DFT results

Experimentally, unstrained Fe0.5Ni0.5 (alloy, Fm-3m) has an ordered moment of 2.6 μB (for Fe, neutron diffraction and magnetometry). tetrataenite (NiFe) (biaxial ε∥ = +1%, (110) plane) was studied in LDA, where its density of states within about 0.2 eV of the Fermi level equals 0.794 states/eV per atom, its mean Fermi velocity equals 3.665 10⁵ m/s, its spin polarisation near the Fermi level equals -6.39 %, its largest spin moment on one atom equals 2.297 μB, its energy relative to the unstrained cell equals 1.698 meV/atom and its mean in-plane stress, positive in tension equals 2.518 GPa.
RbAgF3 (space group Pm-3m) (+1% uniaxial strain along [111]) was studied in r2SCAN, where its density of states within about 0.2 eV of the Fermi level equals 0.283 states/eV per atom, its energy relative to the unstrained cell equals 0.233 meV/atom and its uniaxial stress, positive in tension equals 0.459 GPa.
Within WC+U, cubic Laves phase CaPd2 (same cell size and shape as EuPd2) is found to have a density of states within about 0.2 eV of the Fermi level of 0.563 states/eV per atom.
CoNi2Cu (space group P2/m) (-0.8% uniaxial strain along [010]) was studied in PBEsol, where its density of states within about 0.2 eV of the Fermi level equals 1.305 states/eV per atom, its mean Fermi velocity equals 2.393 10⁵ m/s, its spin polarisation near the Fermi level equals -71.87 %, its largest spin moment on one atom equals 1.631 μB, its energy relative to the unstrained cell equals 0.634 meV/atom and its uniaxial stress, positive in tension equals -2.398 GPa.
Hf2Ti2CN3 (space group R-3m) (on the lattice of Hf2Zr2CN3) was studied in r2SCAN, where its density of states within about 0.2 eV of the Fermi level equals 0.350 states/eV per atom.
Ca6MgTl (space group R-3m) (+3% biaxial strain in (0001), no Poisson relaxation) was studied in PBEsol, where its density of states within about 0.2 eV of the Fermi level equals 0.871 states/eV per atom, its energy relative to the unstrained cell equals 9.579 meV/atom and its mean in-plane stress, positive in tension equals 1.547 GPa.
Within PBE, Ni2InSb (space group Pmn21) (+2% uniaxial strain along [100], other dimensions held) is found to have a density of states within about 0.2 eV of the Fermi level of 0.380 states/eV per atom, an energy relative to the unstrained cell of 2.700 meV/atom and a uniaxial stress, positive in tension of 2.575 GPa.
Within r2SCAN+rVV10, corundum divanadium trioxide (+1.2% strain applied along the [0001] axis) (remark: doubtful) is found to have a density of states within about 0.2 eV of the Fermi level of 0.499 states/eV per atom and a spin polarisation near the Fermi level of 37.34 %.